Simulation summary

| Crystal | System | Theory | Remark | Infrared intensity (per cell, field normal to the surface) [km/mol] |
|---|---|---|---|---|
| amorphous SiO₂ slab bearing 4.1 OH per square nanometer of surface | band of the Si-O stretch of OH bonded to Hf and Si (one mode per cell) at the reacting site after the step O-H* + HfCl4 → O-HfCl3* + HCl, cell area 1.5 nm² | DFT (PBEsol) | not checked against measurements; one small patch, and a learned potential made the glass; the product may have lower forms | 22 |
| β-Si3N4(10-10) with 4.5 NH2 and 4.5 NH per nm² | band of the Si-N stretch of NH2 bonded to Si (2 modes per cell) at the reacting site after the step N-H* + HfCl4 → N-HfCl3* + HCl, 1.3 nm² cell | DFT (PBEsol) | not checked against measurements; the product may have lower forms | 8.8 |
| adsorbate-free Ir(111) | band of the skeletal bend at C bonded to three C and Pt (mixed with the skeletal bend at Ir bonded to C and 9 Ir; skeletal bend at CH bonded to two C, Ir and Pt; the highest in wavenumber of 3 such; one mode per cell) at the reacting site after the step Pt(MeCp)Me3 → C9H15Pt* + H* (Pt(MeCp)Me3 dissociates at a C-H bond of the ring's methyl), cell area 1.0 nm² | rev-vdW-DF2 | not checked against measurements; the product may have lower forms | 0.0 |
| adsorbate-free Mo(110) | band of the C-H stretch of CH3 bonded to C (one mode per cell) at the reacting site after the step Pt(MeCp)Me3 → Pt(MeCp)Me2* + Me*, cell area 1.1 nm² | r²SCAN+rVV10 | not checked against measurements; other bonds also changed, which the equation doesn't show; the product may have lower forms | 1.6 |
| Si(100)-(2×1):H with one H bonded to each Si of every dimer | band of the skeletal bend at C bonded to two C and O (mixed with the rock of CH3 bonded to C; C-C stretch of CH bonded to two C; the highest in wavenumber of 4 such; 2 modes per cell) at the reacting site after the step Si-H* + Ir(acac)3 → Si-Ir(acac)2* + Hacac, cell area 1.2 nm² | DFT (PBEsol) | not checked against measurements; the product may have lower forms | 0.1 |
| bare monoclinic HfO₂ (1̄11) slab | band of the antisymmetric C-H stretch of CH3 bonded to N (the highest in wavenumber of 3 such; 2 modes per cell) at the reacting site after the step SiMe2(NMe2)2 → SiMe2(NMe2)* + NMe2*, cell area 1.3 nm² | rev-vdW-DF2 | not checked against measurements; the product may have lower forms | 3.0 |
| amorphous InGaZnO₄ slab bearing 6.9 OH per square nanometer of surface | band of the W-F stretch of F bonded to W (the higher in wavenumber of 2 such; one mode per cell) at the reacting site after the step O-H* + O-WF5* → (O)2WF4* + HF (earlier: WF6 binds at O-H and loses F as HF), cell area 1.2 nm² | DFT (PBEsol) | not checked against measurements; one small patch, and a learned potential made the glass; the product may have lower forms | 110 |
| Ge(111) with 100% of its topmost atoms present as Ge–H (one H each) | band of the rock of CH3 bonded to N (mixed with the antisymmetric N-C stretch of CH3 bonded to N; the 3rd highest in wavenumber of 3 such; 6 modes per cell) at the reacting site after the step Ge-H* + Hf(NMe2)4 → Ge-Hf(NMe2)3* + HNMe2, cell area 1.2 nm² | rev-vdW-DF2 | not checked against measurements; the product may have lower forms | 0.4 |